crystal  symmetry  system  method  remark  result  measured
Al<sub>5</sub>In<sub>3</sub>P<sub>4</sub>As<sub>4</sub>  P1  -  r2SCAN  -  direction-averaged hole mass m<sub>h</sub> (harmonic mean) 0.282 mₑ; mixing energy relative to In<sub>2</sub>PAs and Al<sub>2</sub>PAs in the Cm structure 15.91 meV/atom  -
2H-VS<sub>2</sub>  -  -  LDA  -  electronic density of states near the Fermi level (within about 0.2 eV) 0.927 states/eV per atom; near-E<sub>F</sub> spin polarization -10.57 %; largest local magnetic moment (spin contribution) 0.260 μB  -
ordered SnS<sub>1.5</sub>Se<sub>0.5</sub>  P3m1  neutral S monovacancy (VS) (site 2 of 6), 36-atom cell, from the pure elements  revTPSS  doubtful: it includes the strain energy of another functional's geometry  E<sub>f</sub> 1.35 eV  -
ordered Sc<sub>0.5</sub>In<sub>0.5</sub>N  -  (11-20)-oriented slab, about 7 Å thick  RPBE  -  calculated energy gap 1.43 eV  -
ZrSi2  Cmcm  neutral Si vacancy (next to 4 Si and 4 Zr), 30-atom cell  rSCAN  -  electronic density of states near the Fermi level (within about 0.4 eV) 0.236 states/eV per atom  -
CdInGaSe<sub>4</sub>  I-4  Zn-on-Ga substitution (ZnGa), 1 in 5  PBE  -  energy of substitution 1.08 eV  -
Mg2CdAg3  P-3m1  -  PET-MAD-S 1.6 (machine-learned potential)  -  B<sub>0</sub> 69 GPa  -
TiTaSiGe  Pmmn  (100) slab, 7.2 Å film  PBEsol  doubtful: it includes the strain energy of another functional's geometry  surface energy σ 2.04 J m-2  -
CdHgSe2  P3m1  -  MACE-MPA-0 (machine-learned potential)  -  V/N 30.7 Å³/atom  -
Sn<sub>3</sub>GeSi<sub>2</sub>N<sub>8</sub>  Pm  -  HSE06@PBE  -  calculated energy gap 2.49 eV  -
InGaSSe  Cm  -  PET-OMAD-S+D3(BJ) (machine-learned potential)  without LO-TO splitting  highest phonon wavenumber at q = 0 (without LO–TO splitting) 320 cm⁻¹  -
BaSrTi<sub>2</sub>O<sub>6</sub>  I4mm  neutral Ba monovacancy (VBa), 40-atom cell  PBE  doubtful: the moment doesn't fit the electron count, so bands are partly filled on this k-mesh  calculated largest energy gap near the Fermi level 1.948 eV; calculated highest occupied to lowest unoccupied eigenvalue gap 0.000 eV  Ba0.5Sr0.5TiO3 (alloy, Pm-3m): optical gap = 3.05 eV (film, spin-coated at 5500 rpm on Si(100), annealed 850 C, reflectance Tauc plot)
C15b Laves phase MgCu<sub>4</sub>Sn  -  Bi-on-Sn substitution (BiSn), 1 in 4  SevenNet-l3i5 (machine-learned potential)  -  energy of substitution 0.49 eV  -
matlockite-type SrFBr  P4/nmm  (100) surface, 6.3 Å film  rVV10  -  EA 2.05 eV  -
ordered Hf<sub>0.5</sub>Ti<sub>0.5</sub>O<sub>2</sub>  C2/m  (100) slab, 5.1 Å film  PBE  -  surface energy σ 0.97 J m-2  -
In2AlGaAs3Sb  Pmm2  -  r2SCAN  -  heat of formation -0.38 eV/atom  -